First-principles data

| Crystal | Case | Method | Remark | Segregation energy, 6th atomic layer → first (top) atomic layer (negative = favourable) [eV] | Energy change on moving the atom from the sixth layer to the second layer [eV] | Energy change on moving the atom from the sixth layer to the third layer [eV] | E_seg(6→4), negative = favourable [eV] |
|---|---|---|---|---|---|---|---|
| clean InAs(110) | neutral P atom on As's site, 1.57 nm² cell | r2SCAN+rVV10 | this method missed its lab check | 0.18 | 0.00 | 0.03 | 0.00 |
| H-passivated Ge(110) | neutral Pb atom on Ge's site, lateral cell area of 1.36 nm² | r2SCAN+rVV10 | this method missed its lab check | 0.13 | -0.08 | -0.02 | -0.01 |